Simulation summary

When B on Si's site next to a vacancy of O in HfSiO4 (I41/amd) (charge +1, atom: Hf with 7 O at 1.99 to 2.26 Å, 2.3 Å from the defect) is calculated with r2SCAN ΔSCF (remark: such values missed their lab check, which had only other elements; the frozen core may make Hf's shifts 10 to 20% too large), the change in hafnium 4f binding energy from its perfect-crystal value is 0.60 eV, the initial-state term of ΔEB(Hf 4f) (defective minus perfect crystal) is 0.60 eV and the final-state relaxation contribution to the Hf 4f BE shift from the perfect-lattice value is 0.00 eV. When a Hf atom (bonded to 6 O at 2.02 to 2.16 Å; 2.4 Å from the defect's centre; 3.9 Å into the orthorhombic Hf0.5Zr0.5O2 from the interface) at an O vacancy (charge +2; 4.5 Å into the orthorhombic Hf0.5Zr0.5O2 from the interface) in a stack of o-Hf0.5Zr0.5O2(100) on a-SiO2 is calculated with PBEsol ΔSCF on HSE06 geometries (remark: atoms' shifts narrowly missed their lab check; one small model of the interface; the alloy is an ordered stand-in; includes a wider rearrangement of the stack; the frozen core made Hf's shifts 21% too large in test molecules), the EB(Hf 4f, with defect) − EB(Hf 4f, same atom without defect) is 0.33 eV, the initial-state contribution to the Hf 4f core-level shift relative to the same atom without the defect is 0.34 eV and the final-state contribution to the Hf 4f core-level shift relative to the same atom without the defect is -0.01 eV.